Computed values

Task: estimate the r²SCAN result for an O atom (bonded to 3 In and 1 Zn; 3.26 Å from the defect) at an O vacancy (charge 0; the missing O was bonded to 2 Ga and 3 Zn; nearest metals Zn at 1.7 Å, Ga at 1.7 Å, Ga at 2.3 Å, Zn at 2.4 Å and Zn at 2.5 Å) in low-density a-InGaZnO₄ (ρ = 5.53 g/cm³) (remark: such values missed their lab check; a learned potential made the glass; the sign means little, as η is near 1).
Answer: ¹⁷O quadrupole coupling C_Q (eQV_zz/h) 0.88 MHz and asymmetry parameter of the nuclear quadrupole interaction 0.99